an extra Zn atom in amorphous Si4O5N2, charge 0, mean over cells' lowest sites by r2SCAN+rVV10 on r2SCAN geometries (remark: not checked against measurements; a learned potential made the glass) -> formation energy with μ_Zn = E(bulk Zn) 0.53 eV, solution energy relative to a free Zn atom -1.16 eV
columbium carbide in Fm-3m, Co on the Nb site, Δμ$_{i}$ ≤ 0 and vacancy E$_{f}$ ≥ 0 as the only bounds on the rich limits, no limits from other compounds by r²SCAN (remark: not checked against measurements) -> E$_{sol}$(Co), Nb-rich, μ_Co = E$_{bulk}$(Co) 2.23 eV, E$_{sol}$(Co), C-rich, μ_Co = E$_{bulk}$(Co) 2.16 eV
scandium trialuminide in Pm-3m, Ag on the Al site by RPBE on r2SCAN geometries (remark: not checked against measurements) -> dissolution energy of Ag with elemental bulk Ag and Al as reference states 0.09 eV
porous low-k organosilicate glass (SiCOH) with two methyl groups per three Si atoms (simulated as Si$_{27}$C$_{18}$O$_{45}$H$_{54}$), one CO molecule, site of lowest insertion energy in one supercell, nearest atom of the unperturbed glass 3.03 Å from its center, tightest contact O–H 2.77 Å by r2SCAN on r2SCAN+rVV10 geometries (remark: not checked against measurements; the glass is a bond-switching model) -> solution energy E$_{sol}$ (gas-phase reference, negative = bound) -0.12 eV
amorphous Si$_{36}$N$_{22}$C$_{28}$H$_{54}$ (SiCN:H, [H] = 39 at.%), one Xe atom, site of lowest insertion energy in one supercell, nearest atom of the unperturbed glass 2.69 Å from its center, tightest contact Xe–H 2.78 Å by PBE0-D3(BJ) on r2SCAN+rVV10 geometries (remark: not checked against measurements; the glass is a bond-switching model) -> solution energy E$_{sol}$ (gas-phase reference, negative = bound) -0.30 eV
Si$_{30}$C$_{10}$O$_{55}$H$_{30}$ model of organosilicate glass (SiCOH) with a methyl-to-silicon ratio of 1:3, one Xe atom, site of lowest insertion energy in one supercell, nearest atom of the unperturbed glass 2.61 Å from its center, tightest contact Xe–H 2.98 Å by r2SCAN on r2SCAN+rVV10 geometries (remark: not checked against measurements; the glass is a bond-switching model) -> solution energy E$_{sol}$ (gas-phase reference, negative = bound) 0.03 eV
amorphous Si$_{46}$N$_{32}$C$_{26}$H$_{28}$ (SiCN:H, [H] = 21 at.%), one CH4 molecule, lowest-energy site in one cell, centered 2.19 Å from the nearest atom of the pristine glass, shortest H–H contact 2.01 Å by r2SCAN on r2SCAN+rVV10 geometries (remark: not checked against measurements; the glass is a bond-switching model; for the intact gas, which may also react with the glass) -> solution energy E$_{sol}$ (gas-phase reference, negative = bound) -0.07 eV
an extra Li atom in amorphous InGaZnO4, charge +1, Fermi level at mid-gap, mean over cells' lowest sites by r²SCAN (remark: not checked against measurements; a learned potential made the glass) -> formation energy with μ_Li = E(bulk Li) -3.46 eV, solution energy relative to a free Li atom -5.04 eV
RuSi in Pm-3m, Cl trapped at a vacancy of Ru, Cl next to 6 Si and 2 Ru, including the vacancy's formation, Cl taken from Cl2 gas, removed Ru referred to the pure element by r²SCAN (remark: not checked against measurements) -> solution energy E$_{sol}$ excluding zero-point energy 6.37 eV, dissolution energy including zero-point vibrational energy 6.39 eV
extra Bi atom in organosilicate glass (SiCOH) whose bridges are one-quarter CH$_{2}$, charge state 0, averaged over the lowest-energy site in each cell by HSE06 on r2SCAN geometries (remark: not checked against measurements; the glass is a bond-switching model) -> solution energy relative to a free Bi atom 0.08 eV
carbon-doped oxide (SiCOH) with one CH3 per Si (amorphous Si$_{22}$C$_{22}$O$_{33}$H$_{66}$ model), one H2O molecule, site of lowest insertion energy in one supercell, nearest atom of the unperturbed glass 1.33 Å from its center, tightest contact H–O 1.87 Å by rev-vdW-DF2 on r2SCAN+rVV10 geometries (remark: not checked against measurements; the glass is a bond-switching model) -> solution energy E$_{sol}$ (gas-phase reference, negative = bound) -0.51 eV
an extra Ru atom in amorphous La2Si2O7, charge +4, Fermi level at mid-gap, mean over cells' lowest sites by DD-PBE0 on r2SCAN geometries (remark: not checked against measurements; a learned potential made the glass) -> solution energy relative to a free Ru atom -1.17 eV